Computed values

## orthorhombic FeSi2, H interstitial, at the chemical potential limit most favorable to the defect
r2SCAN with HSE06 band edges results
formation energy ΔE_f with the Fermi level at the center of the bandgap: 1.18 eV

## zircon LuVO4, H interstitial, at the chemical potential limit most favorable to the defect
r2SCAN with HSE06 band edges results
formation energy at the VBM for charge state +1: -2.04 eV
formation energy at the VBM for charge state 0: 1.49 eV
formation energy at the VBM for charge state -1: 6.48 eV

## CaZrGeO5(100) slab (P-1, #2), terminated by Ca over O, from the bulk band edges
r2SCAN results
electron affinity χ: 0.15 eV

## K2AuP (Cmcm, #63), interstitial K, at the chemical potential limit most favorable to the defect
r2SCAN+rVV10 with HSE06 band edges results
formation energy ΔE_f with the Fermi level at the center of the bandgap: 1.57 eV